DFT results

Within r²SCAN with a full core hole, an O atom (of a hydroxyl; neighbours Ga at 1.88 Å (which has 4 O), Zn at 1.98 Å (4 O); H at 1.037 Å; 1.04 Å from the defect) at interstitial H (charge +1; as a hydroxyl; nearest metals Ga at 2.3 Å, Zn at 2.4 Å, Ga at 2.4 Å, Ga at 2.6 Å and Zn at 2.7 Å) in amorphous GaZnO_x (Ga/Zn = 1/2) (remark: such values missed their lab check; a learned potential made the glass) is found to have an O K-edge XANES onset shift (same atom, with defect minus without) of 1.65 eV and a change in oxygen K-edge X-ray absorption centroid energy from that of the same atom without the defect of 0.90 eV.
An O atom (of a hydroxyl; neighbours Zn at 2.06 Å (which has 4 O), Zn at 2.07 Å (4 O), Zn at 2.12 Å (4 O); H at 0.972 Å; 0.97 Å from the defect) at interstitial H (charge +1; as a hydroxyl; nearest metals Zn at 2.3 Å, Zn at 2.4 Å, Zn at 2.5 Å, Zn at 2.8 Å and In at 3.3 Å) in amorphous InZnO_x (In/Zn = 1/3) was studied in r²SCAN with half a core hole (remark: such values missed their lab check; a learned potential made the glass; includes a lasting rearrangement of the glass), where its O K-edge XANES onset shift (same atom, with defect minus without) equals 2.42 eV and its change in oxygen K-edge X-ray absorption centroid energy from that of the same atom without the defect equals 0.99 eV.